Calculated properties

The (100) surface of CaBiO(PO4) [P-1] (ending in BiO2 over O) was studied in r2SCAN meta-GGA, where its mean in-plane tensile surface stress equals 0.3 N/m.
Within r2SCAN meta-GGA, the (001) ErNiSn surface [Pnma] (terminated by Er over NiSn) is found to have a mean in-plane tensile surface stress of 2.0 N/m.
the (111) Co2AlB2 surface [Cmmm] (terminated by B over Co) was studied in r2SCAN meta-GGA, where its mean in-plane tensile surface stress equals 5.0 N/m.
Within r2SCAN meta-GGA, the (110) NbO-type molybdenum mononitride surface (terminated by a half layer of Mo2N2 over MoN) is found to have a mean in-plane tensile surface stress of 1.3 N/m.
Within r2SCAN meta-GGA, the (100) YbNi4Cd surface [F-43m] (terminated by a half layer of Cd over 2 Ni) is found to have a mean in-plane tensile surface stress of 1.0 N/m.
Within r2SCAN meta-GGA, the (001) Nd2Ni2Al surface [Immm] (terminated by Nd over Ni2Al) is found to have a mean in-plane tensile surface stress of 3.1 N/m.
Within r2SCAN+U, the (101) Th2S3-type titanium(III) oxide surface (terminated by O over O and TiO) is found to have a mean in-plane tensile surface stress of 2.1 N/m.
the (10-14) SrHfSb2 surface [R-3m] (terminated by Sb over SrHf) was studied in r2SCAN+rVV10, where its mean in-plane tensile surface stress equals 0.9 N/m.
Within r2SCAN meta-GGA, the (10-14) SrGaSn surface [P63/mmc] (terminated by Ga over Sn) is found to have a mean in-plane tensile surface stress of 0.9 N/m.
Within r2SCAN meta-GGA, the (110) Sc3ZrCu4 surface [P4/mmm] (terminated by Sc3ZrCu4 over Sc3ZrCu4) is found to have a mean in-plane tensile surface stress of 1.5 N/m.
the (100) Ta5Ni4P4 surface [I4/m] (terminated by P over Ta) was studied in r2SCAN meta-GGA, where its mean in-plane tensile surface stress equals 3.2 N/m.
Within r2SCAN meta-GGA, the (101) surface plane of Fe3O4 (ferroferric oxide) [Imma] (terminated by a half layer of Fe over Fe and 4 O) is found to have a mean in-plane tensile surface stress of -2.3 N/m.